detailed balance with unit sticking on optB88-vdW//rev-vdW-DF2 run on HBr on Si-terminated C54-TiSi2(111) (remark: the same calculation in rev-vdW-DF2 missed its lab check on binding energies) finished: log10 of the desorption rate constant in s⁻¹ at 200 °C = 11.5, log10 of the desorption rate constant in s⁻¹ at 300 °C = 12.0, log10 of the desorption rate constant in s⁻¹ at 400 °C = 12.2
detailed balance with unit sticking on RPBE//rev-vdW-DF2 run on Al(CH3CH(CH3)O)(N(CH3)2)2 adsorbed on Al-terminated γ-TiAl(110) (remark: the same calculation in rev-vdW-DF2 missed its lab check on binding energies) finished: log10 of the desorption rate constant in s⁻¹ at 200 °C = 8.9, log10 of the desorption rate constant in s⁻¹ at 300 °C = 11.1, log10 of the desorption rate constant in s⁻¹ at 400 °C = 12.7
detailed balance with unit sticking on rev-vdW-DF2 run on HF_ads on tungsten (110) (remark: this method missed its lab check on binding energies) finished: log10 of the desorption rate constant in s⁻¹ at 200 °C = 11.0, log10 of the desorption rate constant in s⁻¹ at 300 °C = 11.5, log10 of the desorption rate constant in s⁻¹ at 400 °C = 11.8
detailed balance with unit sticking on optB88-vdW//rev-vdW-DF2 run on CH3CCH_ads on cobalt (0001) (remark: the same calculation in rev-vdW-DF2 missed its lab check on binding energies) finished: log10 of the desorption rate constant in s⁻¹ at 200 °C = -10.5, log10 of the desorption rate constant in s⁻¹ at 300 °C = -5.7, log10 of the desorption rate constant in s⁻¹ at 400 °C = -2.3
detailed balance with unit sticking on rev-vdW-DF2 run on RhF6 adsorbed on Al/Rh-terminated RhAl(110) (remark: this method missed its lab check on binding energies; some starts fell apart, so it may be short-lived) finished: log10 of the desorption rate constant in s⁻¹ at 200 °C = -41.4, log10 of the desorption rate constant in s⁻¹ at 300 °C = -31.5, log10 of the desorption rate constant in s⁻¹ at 400 °C = -24.6
detailed balance with unit sticking on rev-vdW-DF2 run on SiI3CH3 adsorbed on the Si-terminated (112) surface of tetragonal MoSi2 (remark: this method missed its lab check on binding energies) finished: log10 of the desorption rate constant in s⁻¹ at 200 °C = 9.7, log10 of the desorption rate constant in s⁻¹ at 300 °C = 10.9, log10 of the desorption rate constant in s⁻¹ at 400 °C = 11.8
detailed balance with unit sticking on rev-vdW-DF2 run on HI_ads on ruthenium (0001) (remark: this method missed its lab check on binding energies; some starts fell apart, so it may be short-lived) finished: log10 of the desorption rate constant in s⁻¹ at 200 °C = 6.7, log10 of the desorption rate constant in s⁻¹ at 300 °C = 8.0, log10 of the desorption rate constant in s⁻¹ at 400 °C = 8.9
detailed balance with unit sticking on optB88-vdW//rev-vdW-DF2 run on cyclo[CH2CH2CH2CH2CH2CH2CHCH] ring adsorbed on Si-terminated IrSi(011) (b < a < c setting) (remark: the same calculation in rev-vdW-DF2 missed its lab check on binding energies) finished: log10 of the desorption rate constant in s⁻¹ at 200 °C = 4.0, log10 of the desorption rate constant in s⁻¹ at 300 °C = 6.5, log10 of the desorption rate constant in s⁻¹ at 400 °C = 8.2
detailed balance with unit sticking on rev-vdW-DF2 run on Al(hfac)(CH3)2 adsorbed on Al-terminated θ-CuAl2(001), hfac: hexafluoroacetylacetonate (remark: this method missed its lab check on binding energies) finished: log10 of the desorption rate constant in s⁻¹ at 200 °C = -6.1, log10 of the desorption rate constant in s⁻¹ at 300 °C = -1.5, log10 of the desorption rate constant in s⁻¹ at 400 °C = 1.7
detailed balance with unit sticking on r2SCAN+rVV10//rev-vdW-DF2 run on Al(N(CH3)2)2(Me-amd)* on Al–Co-terminated CoAl(110), Me-amd: N,N'-dimethylacetamidinate (remark: the same calculation in rev-vdW-DF2 missed its lab check on binding energies; the slab's lower magnetic state isn't used) finished: log10 of the desorption rate constant in s⁻¹ at 200 °C = -3.3, log10 of the desorption rate constant in s⁻¹ at 300 °C = 1.2, log10 of the desorption rate constant in s⁻¹ at 400 °C = 4.3
detailed balance with unit sticking on optB88-vdW//rev-vdW-DF2 run on CH3CH(CH3)OH adsorbed on Rh(111) (remark: the same calculation in rev-vdW-DF2 missed its lab check on binding energies) finished: log10 of the desorption rate constant in s⁻¹ at 200 °C = 7.6, log10 of the desorption rate constant in s⁻¹ at 300 °C = 9.1, log10 of the desorption rate constant in s⁻¹ at 400 °C = 10.1
detailed balance with unit sticking on r2SCAN+rVV10//rev-vdW-DF2 run on CH(SiH3)CHCHCHCH ring adsorbed on the Si-terminated (011) face of RhSi in the MnP structure (cell setting b < a < c) (remark: the same calculation in rev-vdW-DF2 missed its lab check on binding energies; a pose with a barely broken bond is lower; some starts fell apart, so it may be short-lived) finished: log10 of the desorption rate constant in s⁻¹ at 200 °C = -2.7, log10 of the desorption rate constant in s⁻¹ at 300 °C = 1.2, log10 of the desorption rate constant in s⁻¹ at 400 °C = 3.9